DFT results

optB88-vdW//r2SCAN+rVV10 predicts that the reaction SiMe3Cl → C3H8ClSi* + H* (by C-H scission; SiMe3Cl = chlorotrimethylsilane) on Mo(110) (clean surface) (simulation cell cross-section 1.12 nm²) (remark: not checked against measurements) has a reaction energy before product desorption, relative to the separated reactants, with the surface annealed of -1.44 eV. rev-vdW-DF2 gives the reaction NH* → H* + N* on Si-terminated C49-TiSi2(021) (axes a < c < b) (remark: not checked against measurements) a reaction energy with each species adsorbed separately of -0.05 eV.